First-principles data

- GaNaO4Zn2 (I-42m): MACE-MPA-0 (machine-learned potential) C44 57.08 GPa, maximum zone-centre phonon frequency ω_max of the modelled cell 597.6 cm-1, ν_H 0.350, longitudinal acoustic velocity (polycrystalline average) 5.631 km/s, polycrystalline transverse sound velocity 2.704 km/s, elastic Debye temperature θ_D 386.2 K
- CrGe2 (P6222): SevenNet-l3i5 (machine-learned potential) C44 50.78 GPa, ν_H 0.335, longitudinal acoustic velocity (polycrystalline average) 5.069 km/s, polycrystalline transverse sound velocity 2.524 km/s, elastic Debye temperature θ_D 346.4 K
- Ba2CaH6 (Fm-3m): vdW-DF3-opt2 C44 15.10 GPa, ν_H 0.217, longitudinal acoustic velocity (polycrystalline average) 3.816 km/s, polycrystalline transverse sound velocity 2.294 km/s, elastic Debye temperature θ_D 296.2 K
- HgZn7S6Se2 (P3m1): Stillinger-Weber (force field) C44 26.61 GPa, ν_H 0.344, longitudinal acoustic velocity (polycrystalline average) 4.955 km/s, polycrystalline transverse sound velocity 2.419 km/s, elastic Debye temperature θ_D 292.1 K
- Cu2LaLuO4 (P-3m1): SevenNet-l3i5+D3(BJ) (machine-learned potential) C44 7.79 GPa, ν_H 0.399
- Al2Bi3Ga3P2 (R3m): MACE-MPA-0 (machine-learned potential) C44 14.70 GPa, ν_H 0.365, longitudinal acoustic velocity (polycrystalline average) 3.562 km/s, polycrystalline transverse sound velocity 1.644 km/s, elastic Debye temperature θ_D 183.3 K
- Bi2CaS4 (R-3m): SevenNet-l3i5+D3(BJ) (machine-learned potential) C44 27.44 GPa, ν_H 0.266
- Co2Ni3Ag (P4/mmm): SevenNet-0 (machine-learned potential) C44 64.65 GPa, ν_H 0.367, longitudinal acoustic velocity (polycrystalline average) 5.317 km/s, polycrystalline transverse sound velocity 2.439 km/s, elastic Debye temperature θ_D 355.7 K